First-principles data

Within harmonic transition-state theory on RPBE//rev-vdW-DF2, the reaction Ru(hfac)2(CO)2* → Ru(hfac)2(CO)* + CO* on Ru(0001) precovered with 12.6 Si per nm² (1.59 nm² cell, hfac: hexafluoroacetylacetonate) (remark: the layer has a lower arrangement that the search missed; the surface itself rearranges; the search may have missed a lower arrangement of the layer; may be too fast, as any rise to the separated fragments isn't counted) is found to have a log10 of the reaction probability per collision from the gas (300 °C) of -27.4.

Within harmonic transition-state theory on rev-vdW-DF2, the reaction Ni(iPr-amd)2* → Ni(iPr-amd)* + iPr-amd* on Al/Ni-terminated NiAl(110) precovered with 2.4 CH3 per nm² (1.64 nm² cell, iPr-amd: N,N'-diisopropylacetamidinate) (remark: this method missed its lab check on clean surfaces' barriers; any barrier to entering the layer is left out; only an estimate, as no saddle converged; may be too fast, as any rise to the separated fragments isn't counted) is found to have a log10 of the reaction probability per collision from the gas (300 °C, if the layer doesn't block it) of 0.0.

the reaction Co(tmeda)Cl2* → CoCl2* + tmeda* on Co/Si-terminated CoSi(100) precovered with 10.2 H per nm² (1.56 nm² cell, tmeda: tetramethylethylenediamine) was studied in harmonic transition-state theory on RPBE//rev-vdW-DF2 (remark: the barrier may be too high, as the path starts above the reactants' lowest state; only an estimate, as no saddle converged; may be too fast, as any rise to the separated fragments isn't counted), where its log10 of the reaction probability per collision from the gas (300 °C, if the layer doesn't block it) equals -21.8.

Within harmonic transition-state theory on rev-vdW-DF2, BH₃(ads) → BH₂(ads) + H(ads) on Rh(111) at a F precoverage of 11.9 nm⁻² (1.01 nm² cell) (remark: this method missed its lab check on clean surfaces' barriers; any barrier to entering the layer is left out) is found to have a log10 of the reaction probability per collision from the gas (300 °C, if the layer doesn't block it) of 0.0.

the reaction MoOCl3* → MoCl3* + O* on Mo(110) precovered with 10.7 H per nm² (1.12 nm² cell) was studied in harmonic transition-state theory on r2SCAN+rVV10//rev-vdW-DF2 (remark: the same calculation in rev-vdW-DF2 missed its lab check on clean surfaces' barriers; may be too fast, as any rise to the separated fragments isn't counted), where its log10 of the reaction probability per collision from the gas (300 °C, if the layer doesn't block it) equals 0.0.

the reaction Ru(acac)2(CO)2* → Ru(acac)2(CO)* + CO* on Al-terminated RuAl(100) precovered with 11.2 H per nm² (1.61 nm² cell, acac: acetylacetonate) was studied in harmonic transition-state theory on r2SCAN+rVV10//rev-vdW-DF2 (remark: the same calculation in rev-vdW-DF2 missed its lab check on clean surfaces' barriers; any barrier to entering the layer is left out; may be too fast, as any rise to the separated fragments isn't counted), where its log10 of the reaction probability per collision from the gas (300 °C, if the layer doesn't block it) equals 0.0.

the reaction Ir(CH2CHCHCH2)(Cp)* → Ir(CH2CHCCH2)(Cp)* + H* on Ir(111) precovered with 5.6 CO per nm² (1.61 nm² cell) was studied in harmonic transition-state theory on r2SCAN+rVV10//rev-vdW-DF2 (remark: the same calculation in rev-vdW-DF2 missed its lab check on clean surfaces' barriers; the barrier may be too low, as DFT didn't follow the whole path; any barrier to entering the layer is left out; the saddle is mainly another motion than the bond's breaking; may be too fast, as any rise to the separated fragments isn't counted), where its log10 of the reaction probability per collision from the gas (300 °C, if the layer doesn't block it) equals 0.0.

Within harmonic transition-state theory on r2SCAN+rVV10//rev-vdW-DF2, WOCl₄* → WCl₄* + O* on Si-terminated tetragonal WSi₂(112) with 14.5 preadsorbed Si atoms/nm² (1.24 nm² cell) (remark: the same calculation in rev-vdW-DF2 missed its lab check on clean surfaces' barriers; the barrier may be too high, as the path starts above the reactants' lowest state; the saddle has no imaginary mode on a rigid slab; the search may have missed a lower arrangement of the layer; further bonds break past the saddle) is found to have a log10 of the reaction probability per collision from the gas (300 °C) of 0.0.

Within harmonic transition-state theory on r2SCAN+rVV10//rev-vdW-DF2, the RhCl(CO)₂* → Rh(CO)₂* + Cl* step on RhSi(011) with Si termination, MnP prototype, axes b < a < c, and 20.2 Rh per nm² preadsorbed (1.58 nm² cell) (remark: the same calculation in rev-vdW-DF2 missed its lab check on clean surfaces' barriers; the surface itself rearranges; may be too fast, as any rise to the separated fragments isn't counted) is found to have a log10 of the reaction probability per collision from the gas (300 °C) of 0.0.

Within harmonic transition-state theory on rev-vdW-DF2, the reaction Si3H8* → SiH3SiH2SiH2* + H* on Si-terminated C54-TiSi2(111) precovered with 4.4 CH3CH(CH3)O per nm² (1.36 nm² cell) (remark: this method missed its lab check on clean surfaces' barriers; the layer has a lower arrangement that the search missed; the saddle has no imaginary mode on a rigid slab; the surface itself rearranges; counts from the reactant's rearranged layer; the top may be too high, as its layer is in a higher form than the reactant's; the search may have missed a lower arrangement of the layer; the barrier may be too low, as DFT didn't follow the whole path) is found to have a log10 of the reaction probability per collision from the gas (300 °C, if the layer doesn't block it) of -21.3.

Within harmonic transition-state theory on RPBE//rev-vdW-DF2, IrCl(CO)₃* dissociation to Ir(CO)₃* and Cl* on the Al/Ir-terminated IrAl(110) surface at a preadsorbed C₂H₅ coverage of 3.9 nm⁻² (1.02 nm² cell) (remark: the saddle has no imaginary mode on a rigid slab; any barrier to entering the layer is left out; may be too fast, as any rise to the separated fragments isn't counted) is found to have a log10 of the reaction probability per collision from the gas (300 °C, if the layer doesn't block it) of -7.3.

the reaction SiH₃Cl* → SiH₃* + Cl* on Si-terminated TaSi₂(101̄2) precovered with 3.9 N(CH₃)₂ per nm² (1.53 nm² cell) was studied in harmonic transition-state theory on RPBE//rev-vdW-DF2 (remark: the layer rearranges into a higher form than its reference, and a lower one may exist), where its log10 of the reaction probability per collision from the gas (300 °C, if the layer doesn't block it) equals -24.0.

Within harmonic transition-state theory on rev-vdW-DF2, the reaction Al(C₂H₅)₃* → Al(C₂H₅)₂* + C₂H₅* on Al-terminated Al₃Ti(110) whose surface already holds 2.9 CH₃CH(CH₃)O per nm² (1.4 nm² cell) (remark: this method missed its lab check on clean surfaces' barriers; the layer rearranges into a lower form than its reference; any barrier to entering the layer is left out; may be too fast, as any rise to the separated fragments isn't counted) is found to have a log10 of the reaction probability per collision from the gas (300 °C, if the layer doesn't block it) of -1.9.

the reaction H2* → 2 H* on Al-terminated γ-TiAl(110) precovered with 13.9 N per nm² (1.37 nm² cell) was studied in harmonic transition-state theory on RPBE//rev-vdW-DF2 (remark: the layer has a lower arrangement that the search missed; the surface itself rearranges; counts from the reactant's rearranged layer; the top may be too high, as its layer is in a higher form than the reactant's; may include a further rebuilding of the surface; a lower path may have been missed), where its log10 of the reaction probability per collision from the gas (300 °C, if the layer doesn't block it) equals -3.0.

Within harmonic transition-state theory on optB88-vdW//rev-vdW-DF2, the reaction ScCp2Cl* → Sc(cyclo[CCHCHCHCH])CpCl* + H* on Al/Sc-terminated Al3Sc(111) precovered with 10.3 Sc per nm² (2.03 nm² cell) (remark: the same calculation in rev-vdW-DF2 missed its lab check on clean surfaces' barriers; the surface itself rearranges; may be too fast, as any rise to the separated fragments isn't counted) is found to have a log10 of the reaction probability per collision from the gas (300 °C) of 0.0.

Si₃H₈* → SiH₃SiH₂SiH₂* + H* on Cl-precovered Ni/Si-terminated NiSi(111) (6.9 Cl/nm²) (1.16 nm² cell) was studied in harmonic transition-state theory on optB88-vdW//rev-vdW-DF2 (remark: the same calculation in rev-vdW-DF2 missed its lab check on clean surfaces' barriers; any barrier to entering the layer is left out), where its log10 of the reaction probability per collision from the gas (300 °C, if the layer doesn't block it) equals -3.6.

cleavage of AlClI₂* into AlI₂* and Cl* on CoAl(110) with Al/Co termination and 6.6 preadsorbed Cl per nm² (0.91 nm² cell) was studied in harmonic transition-state theory on RPBE//rev-vdW-DF2 (remark: the program warned about an electronic state; the layer rearranges into a higher form than its reference, and a lower one may exist; any barrier to entering the layer is left out; no saddle was found on the path; may be too fast, as any rise to the separated fragments isn't counted), where its log10 of the reaction probability per collision from the gas (300 °C, if the layer doesn't block it) equals -17.7.

the reaction SiH3N(CH3)2* → SiH2N(CH3)2* + H* on Si-terminated tetragonal MoSi2(112) precovered with 8.1 Cl per nm² (1.24 nm² cell) was studied in harmonic transition-state theory on r2SCAN+rVV10//rev-vdW-DF2 (remark: the same calculation in rev-vdW-DF2 missed its lab check on clean surfaces' barriers; the layer has a lower arrangement that the search missed; the saddle has no imaginary mode on a rigid slab; the surface itself rearranges; may include a further rebuilding of the surface; may be too fast, as any rise to the separated fragments isn't counted), where its log10 of the reaction probability per collision from the gas (300 °C, if the layer doesn't block it) equals -15.9.